Computed values

Cs3TlSe3 in C2/m by r²SCAN+rVV10 => conduction-band effective mass at 21° from the normal to the (001) plane 0.30 m₀, electron m* (∥ b) 0.33 m₀, electron effective mass at 15° from [101̄] 0.76 m₀
tetragonal Bi₂MgLa in P4/nmm, #129 by r²SCAN+rVV10 => 5d-projected local density of states at the Fermi level per eV per lanthanum atom 0.65, 4f-projected local density of states at the Fermi level per eV per lanthanum atom 0.092, 6s-projected local density of states at the Fermi level per eV per bismuth atom 0.021, 6p-projected local density of states at the Fermi level per eV per bismuth atom 0.19
cubic RhBiSe in P2₁3, #198 by r2SCAN => electron density-of-states effective mass 2.2 m₀, electron effective density of states (Nc) at 300 K 8.1e+19 cm^-3, energy separation to the next conduction band 0.00 eV, effective mass of holes 0.38 m₀, density of states effective mass of holes 2.0 m₀, effective density of states in the valence band at 300 K 6.9e+19 cm^-3
ScPaMoO6 in P-31c by r2SCAN => N(E_F) including spin-orbit coupling 0.03 per eV per atom